DFT results

- Mn$_4$Ni$_5$Sb$_4$ [R3m]: DFT-r2SCAN enthalpy of formation -0.32 eV atom⁻¹
- WNi2P3 [P-6m2]: DFT-r2SCAN magnetic moment 0.00 μB/atom
- Si(111) with coverages θ_H = 2/3 and θ_Cl = 1/3 at strain ε = +2%: DFT-PBEsol surface grafting energy -0.224 eV per site
- MgRu2Sn [Fm-3m]: DFT-r2SCAN enthalpy of formation -0.12 eV atom⁻¹